First-principles data

low-density non-crystalline InGaZnO4 (mass density 5.53 g/cm³), H atom (neighbours Zn at 1.58 Å (which has 2 O), Zn at 1.88 Å (4 O); nearest O at 2.47 and 2.62 Å) at an O vacancy with one H 2.3 Å away (charge 0; as H on metal; the missing O was bonded to 1 Ga and 2 Zn; the metals nearest to the vacant site are Ga at 1.6 Å, Zn at 2.0 Å, Zn at 2.7 Å, Ga at 3.0 Å and Ga at 3.7 Å)
functional: r2SCAN meta-GGA
remark: a learned potential made the glass; the structure isn't a minimum in HSE06; it may ionize in a larger cell; this form is never the stable one in HSE06
s-like net spin within the atom's PAW radius: 0.056 electrons